First-principles data

SevenNet-0 (machine-learned potential) run on rhombohedral Bi2O6SrZr in R3 finished: volume = 16 A^3/atom
PET-OMAD-S (machine-learned potential) run on orthorhombic ordered Cd0.2Zn0.8Te in Imm2 finished: volume = 29 A^3/atom
DFT-r2SCAN run on tetragonal As4Ge2HgMg in I-4, -1.2% uniaxial strain along [001] finished: calculated smallest direct gap = 0.309 eV
HSE12 run on BeCu2SiS4 in I-42m finished: volume = 17 A^3/atom
DFT (LDA) run on monoclinic GaPY2 in C2/m finished: D(E) averaged from about 0.4 eV below to about 0.4 eV above E_F = 0.498 states/eV per atom
LDA (VWN) run on trigonal Ge2O6Zr in P-31m finished: calculated energy gap = 3.4 eV
B3LYP run on monoclinic PbSSeSn in P2/m, -1% uniaxial strain along [100] finished: calculated smallest direct gap = 0.336 eV
SevenNet-0 (machine-learned potential) run on tetragonal Au2NiZn3 in P4/mmm (remark: doubtful: it relaxed to a cell whose proportions differ from the given one's by over 8%) finished: C44 = 4.20 GPa, VRH Poisson's ratio = 0.475, polycrystalline longitudinal elastic wave velocity v_l = 3.272 km s⁻¹, transverse elastic wave velocity in the polycrystal = 0.715 km s⁻¹, Debye temperature from elastic constants = 98.99 K
PBE0 run on BaSrFeTaO6 in F-43m (remark: not the ground state) finished: G_Hill = 98.04 GPa, Hill Young's modulus E_H = 247.7 GPa, highest zone-center phonon frequency of the computed cell = 843.1 cm⁻¹, largest local spin magnetic moment μ_spin = 4.207 Bohr magnetons, VRH Poisson's ratio = 0.263, polycrystalline longitudinal elastic wave velocity v_l = 6.519 km s⁻¹
r2SCAN+rVV10 run on trigonal Cl6MnRbSc in P312 (remark: doubtful) finished: directional harmonic mean hole mass ⟨1/m_h*⟩⁻¹ = 5.289 m_e
DFT-r2SCAN run on Y3AsTe2 in P-3m1, +1.5% biaxial strain in the (0001) plane finished: cell parameter a = 4.310 Å, c = 10.50 Å, mass density = 5.868 g cm⁻³, average distance from each atom to its closest neighbor = 2.989 Å, shortest As–neighbor distance in the first coordination shell = 2.895 Å, longest As–neighbour distance in the first coordination sphere = 2.895 Å
DFT-HSE06 run on tetragonal FeSb2 in I4/mcm (remark: doubtful) finished: formation enthalpy = 0.1 eV/atom [measured: FeSb2 (Pnnm): formation enthalpy = -15.1 kJ/mol, or -0.0522 eV/atom (298 K)]